Computed values

MoVMg<sub>2</sub>O<sub>6</sub> in R3, element: V by r²SCAN => principal component of the electric field gradient at the vanadium nucleus -4.52 10²¹ V/m², vanadium quadrupole asymmetry parameter 0.40, ⁵¹V quadrupolar coupling constant 5.68 MHz, frequency of the highest vanadium-51 nuclear quadrupole resonance (NQR) line 1.20 MHz